DFT results

vitreous Zn2SiO4, reaction Si-O + HF → Si-F + H-O of one molecule with one Si-O bond, mean of representative bonds, n = 2
functional: r2SCAN on r2SCAN+rVV10 geometries
remark: barely checked against measurements; a learned potential made the glass; probably about 0.2 eV too low, to judge by coupled cluster on molecules; the search is unsure in glasses with a metal; many such bonds gave no path; the molecule may have easier ways to react; at some sites a higher saddle may lie on the way; at some sites it includes the molecule's move from another atom, where it may react more easily; at some sites the molecule is no longer intact at the start
reaction barrier measured from the molecule's most stable state beside the bond: 0.55 eV